DFT results

| compound | symmetry | case | method | remark | result |
|---|---|---|---|---|---|
| MnCr2WO8 | Cmmm | - | HSE06 | not the ground state; doubtful | computed band gap 0.80 eV |
| 3R-TaSe2 | R3m | Bi substituting for Ta, 6.25% Bi | MS-PBEl | - | density of states within about 0.4 eV of the Fermi level 0.517 states/eV per atom |
| BaLaSi2(100) surface | Cmcm | 9.1 Å thick layer | r²SCAN | - | density of states within about 0.2 eV of the Fermi level 0.719 states/eV per atom |
| AgCuIn2Se2Te2 | C2 | point defect In_Te[0], 32-atom host supercell, chemical potentials taken from the elemental phases | HSE06 | doubtful: it includes the strain energy of another functional's geometry | defect formation energy 2.02 eV |